Crystal, Space group, System, Functional, Maximum eigenvalue of the atom's 3×3 on-site Hessian block (all other atoms frozen) [eV/Å²], on-site force constant along the intermediate principal axis (all other atoms fixed) [eV/Å²], Minimum principal value of the onsite force-constant tensor Φii (all other atoms clamped) [eV/Å²]
α-GaN, -, "complex of a Mg-on-Ga substitution and Be in an interstitial position (Mg_Ga–Be_i), charge +1, Cs symmetry, atom: the defect's Be, with 3 N, 4 Ga and 1 Mg as neighbours", r2SCAN, 19.1, 16.5, 8.33
diamond-cubic Ge, Fd-3m, "N on Ge's site next to Si on Ge's site, at the measured lattice, charge -1, Cs symmetry, atom: the defect's N, with 1 Si and 2 Ge as neighbours", r2SCAN, 20.1, 11.8, 2.75